compound & symmetry & case & theory & remark & result \\
\hline
HfTiCu & I4mm & (110) surface, 4.3 Å film & PET-OMat-S (machine-learned potential) & - & surface formation energy 1.70 J/m² \\
WMoS₂Te₂ & - & 2D sheet & HISS & doubtful & electron affinity 3.26 eV \\
Fe₂GeO₅ (001) surface & Cmcm & t_film = 9.4 Å & r²SCAN & - & surface formation energy 1.16 J/m² \\
iron nickel germanide Fe₅Ni₆Ge & Immm & (001) face, t_film = 5.2 Å & r²SCAN & - & surface formation energy 2.54 J/m² \\